formula  space group  case  theory  formation energy [eV/atom]
lanthanum nickel chromium oxide La2NiCrO6  #2  -  r2SCAN+U  -2.85
molybdenum chromium silicide MoCr2Si6  #139  no spin  PBE  -0.40
silver magnesium gallium telluride AgMgGaTe3  #8  -  r2SCAN  -0.55
CrRe2O6  P42/mnm  -  PBE  -1.61